DFT results

Calculations on the neutral O self-interstitial ($\mathrm{O_{i}}$) in B$_2$O$_6$SnTi [R$\bar{3}$] (40-atom cell, from the pure elements) with PBEsol yield a formation energy E$_f$ of -0.50 eV.
Calculations on a neutral vacancy on the Ti sublattice ($\mathrm{V_{Ti}}$) (15-fold site) in AlCTi$_3$ [Cmcm] (30-atom cell, from the pure elements) with HSE06 (remark: doubtful: it includes the strain energy of another functional's geometry) yield a formation energy E$_f$ of 4.61 eV.
Calculations on a neutral vacancy on the Ag sublattice ($\mathrm{V_{Ag}}$) (site 3 of 4) in Ag$_5$Al$_3$ [P$\bar{4}$m2] (32-atom cell, Ag-rich) with MACE-MPA-0 (machine-learned potential) yield a formation energy E$_f$ of 0.50 eV.
With PET-OMat-S (machine-learned potential), we obtain for a neutral H interstitial in AuCu7Sn8 [P2/m] (32-atom cell, from the pure elements) a formation energy E$_f$ of 0.57 eV.
Calculations on neutral antisite P on the In sublattice ($\mathrm{P_{In}}$) (next to 3 As and 1 P) in As$_5$Ga$_2$In$_4$P [C2] (36-atom cell, from the pure elements) with PBEsol yield a formation energy E$_f$ of 1.94 eV.
Calculations on a neutral vacancy on the Se sublattice ($\mathrm{V_{Se}}$) (site 3 of 3) in Cd$_2$Hg$_2$Se$_3$Te [P1] (32-atom cell, from the pure elements) with LAK (remark: doubtful: it includes the strain energy of another functional's geometry) yield a formation energy E$_f$ of 0.91 eV.
Calculations on a neutral vacancy on the N sublattice ($\mathrm{V_{N}}$) (site 14 of 16) in Ge$_7$N$_{16}$Si$_5$ [P1] (28-atom cell, from the pure elements) with r2SCAN yield a formation energy E$_f$ of 3.96 eV.
Calculations on the neutral Au self-interstitial ($\mathrm{Au_{i}}$) in AuBr$_7$Cs$_2$ [I4/mmm] (30-atom cell, from the pure elements) with r2SCAN+rVV10 (remark: doubtful: the cell, or its vacuum, may be too small for this result) yield a formation energy E$_f$ of 1.35 eV.
With r2SCAN, we obtain for a neutral Na-on-Mn antisite in Na2MnSnSe4 [P-4] (32-atom cell, from the pure elements) a formation energy E$_f$ of 0.57 eV.
Calculations on a neutral Zr vacancy in a sheet of ZrVTe4 (36-atom cell, from the pure elements) with HSE06 (remark: doubtful: it includes the strain energy of another functional's geometry) yield a formation energy E$_f$ of 5.15 eV.
With r2SCAN+D3(BJ)-ATM, we obtain for a neutral vacancy on the Al sublattice ($\mathrm{V_{Al}}$) in AlIn$_5$P$_5$Sb [P3m1] (48-atom cell, from the pure elements) a formation energy E$_f$ of 4.10 eV.
With PBEsol, we obtain for a neutral vacancy on the C sublattice ($\mathrm{v_{C}}$) (next to 2 Al, 1 Ti and 3 V) in AlC$_4$TiV$_2$ [P$\bar{1}$] (32-atom cell, from the pure elements) a formation energy E$_f$ of -0.45 eV.
Calculations on a neutral In vacancy (next to 10 Ag and 2 Sb) in Ag10In3SnSb2 [Pm] (32-atom cell, from the pure elements) with PBEsol yield a formation energy E$_f$ of 0.85 eV.
Calculations on a neutral vacant Pd site in cubic V6PdAl [Pm-3] (32-atom simulation cell, with respect to the elemental phases) with r2SCAN+D3(BJ) yield a formation energy E$_f$ of 3.99 eV.
Calculations on a neutral vacancy on the Rb sublattice ($\mathrm{V_{Rb}}$) (site 3 of 3) in Cu$_2$KP$_2$Rb$_3$ [Pm] (32-atom cell, from the pure elements) with r2SCAN yield a formation energy E$_f$ of 0.88 eV.
Calculations on a neutral W-on-Mo antisite (site 2 of 2) in TaWMo2S8 [Pm] (24-atom cell, from the pure elements) with optB88-vdW (remark: doubtful: it includes the strain energy of another functional's geometry) yield a formation energy E$_f$ of 0.13 eV.
With OFR2, we obtain for a neutral Si-on-Al antisite (3-fold site) in Hf2Al2Si2C5 [R3m] (44-atom cell, from the pure elements) (remark: doubtful: it includes the strain energy of another functional's geometry) a formation energy E$_f$ of 1.58 eV.
Calculations on a neutral vacancy on the Nb sublattice ($\mathrm{V_{Nb}}$) (site 2 of 4) in N$_5$Nb$_7$Ta [Amm2] (26-atom cell, from the pure elements) with r2SCAN+SOC (remark: doubtful: it includes the strain energy of another functional's geometry) yield a formation energy E$_f$ of 1.95 eV.
With SOGGA, we obtain for a neutral vacancy on the In sublattice ($\mathrm{V_{In}}$) (12-fold site) in CaIn$_7$Pt$_2$ [I4/mmm] (30-atom cell, from the pure elements) (remark: doubtful: it includes the strain energy of another functional's geometry) a formation energy E$_f$ of 1.45 eV.
With PET-OMat-S (machine-learned potential), we obtain for neutral antisite Au on the In sublattice ($\mathrm{Au_{In}}$) (site 1 of 2) in AgAu$_{15}$In$_4$ [P4/mmm] (40-atom cell, from the pure elements) a formation energy E$_f$ of 0.38 eV.
Calculations on a neutral vacancy on the Ga sublattice ($\mathrm{V_{Ga}}$) (5-fold site) in AuCu$_4$Ga$_3$Y$_2$ [P$\bar{4}$m2] (30-atom cell, from the pure elements) with HSE06 (remark: doubtful: it includes the strain energy of another functional's geometry) yield a formation energy E$_f$ of 1.07 eV.
With PET-OMat-S+D3(BJ) (machine-learned potential), we obtain for a neutral vacancy on the P sublattice ($\mathrm{V_{P}}$) (site 1 of 4) in Al$_4$AsP$_3$ [Amm2] (32-atom cell, from the pure elements) a formation energy E$_f$ of 3.95 eV.
With SevenNet-l3i5+D3(BJ) (machine-learned potential), we obtain for a neutral vacancy on the Se sublattice ($\mathrm{V_{Se}}$) (6-fold site) in Sb$_2$Se [P$\bar{3}$m1] (36-atom cell, Se-rich) a formation energy E$_f$ of 1.81 eV.
With GAM, we obtain for neutral antisite Ga on the P sublattice ($\mathrm{Ga_{P}}$) (next to 4 Ga) in Ga$_2$InP$_3$ [Pmn2$_1$] (24-atom cell, from the pure elements) (remark: doubtful) a formation energy E$_f$ of 2.45 eV.
With r2SCAN+D3(BJ)-ATM, we obtain for neutral antisite As on the Sb sublattice ($\mathrm{As_{Sb}}$) in As$_2$Ga$_4$PSb [P$\bar{4}$2m] (32-atom cell, from the pure elements) (remark: doubtful: it includes the strain energy of another functional's geometry) a formation energy E$_f$ of -0.65 eV.
With r2SCAN, we obtain for neutral antisite Ru on the Ti sublattice ($\mathrm{Ru_{Ti}}$) in B$_2$RuTi$_2$ [P4/mbm] (30-atom cell, from the pure elements) a formation energy E$_f$ of 2.41 eV.
With r2SCAN, we obtain for a neutral vacancy on the Mo sublattice ($\mathrm{V_{Mo}}$) in MoSe$_2$Te$_4$W$_2$ [P3m1] (36-atom cell, from the pure elements) (remark: doubtful: it includes the strain energy of another functional's geometry) a formation energy E$_f$ of 3.06 eV.
Calculations on a neutral Cd vacancy in CdZn2Se2Te [P3m1] (24-atom cell, from the pure elements) with PET-OMAD-S (machine-learned potential) yield a formation energy E$_f$ of 2.61 eV.
Calculations on a neutral N vacancy (site 2 of 3) in Ga6N3P2As [Pm] (24-atom cell, from the pure elements) with LDA (remark: doubtful: it includes the strain energy of another functional's geometry) yield a formation energy E$_f$ of 2.67 eV.
With PET-OMat-S (machine-learned potential), we obtain for a neutral vacancy on the Mn sublattice ($\mathrm{V_{Mn}}$) (site 4 of 5) in Mn$_3$Ti [P3m1] (36-atom cell, Mn-rich) a formation energy E$_f$ of 2.05 eV.
With HSE06, we obtain for the neutral Sc self-interstitial ($\mathrm{Sc_{i}}$) in Pt$_2$Sc$_3$Sn$_3$ [P31m] (24-atom cell, from the pure elements) (remark: doubtful: it includes the strain energy of another functional's geometry) a formation energy E$_f$ of 0.98 eV.
With PBEsol+D3(BJ), we obtain for a neutral Al vacancy (site 1 of 4) in Al7As4Sb3 [Imm2] (28-atom cell, from the pure elements) (remark: doubtful: it includes the strain energy of another functional's geometry) a formation energy E$_f$ of 3.39 eV.